Simulation summary

rev-vdW-DF2 predicts that the Al/Sc-terminated (111) face of Al3Sc with one rhodium atom substituted at a top-layer aluminum site (structural relaxation displaces rhodium from the site) (remark: this method missed its lab check on pure metals) has a formation energy of substitutional Rh on the Al site (referenced to the elemental solids) of -0.48 eV and a segregation energy E_seg with respect to the same type of site at a depth of 4.9 Å (negative if this site is favoured) of 0.39 eV.
rev-vdW-DF2 predicts that the TiN(100) surface with one N atom 4.3 Å below it replaced by Al (remark: this method missed its lab check on pure metals; run without spin, though it may be magnetic) has a substitution energy of Al for N, Al from solid Al, N returned to gaseous NH3 minus 3/2 H2 of 8.08 eV.
RPBE on rescaled rev-vdW-DF2 geometries gives substitutional Nb at the Ni site 0.1 Å below the Ni/Si-terminated NiSi(010) surface (axis convention b < a < c) (remark: the same calculation in rev-vdW-DF2 missed its lab check on pure metals) a formation energy of substitutional Nb on the Ni site, referenced to solid Nb and ferromagnetic solid Ni of 0.84 eV and a segregation energy E_seg with respect to the same type of site at a depth of 5.0 Å (negative if this site is favoured) of -0.98 eV.
DFT-r2SCAN predicts that Pd-for-Hf substitution in amorphous Hf41Si11N48 (arithmetic mean over sites) (remark: not checked against measurements; a learned potential made the glass) has a substitution energy relative to bulk Pd and bulk Hf of 2.71 eV.